Calculated properties

Calculations on Mg3Si(BO3)2(CO3)2 (space group R-3) with r²SCAN+rVV10 yield a heat of formation of -2.54 eV/atom. Calculations on Zr2OsPtSb2 (space group I-42d) with r²SCAN with the gap of HSE06, with independent particles yield a k_film(365 nm) of 2.89 and a film refractive index at 365 nm of 4.35.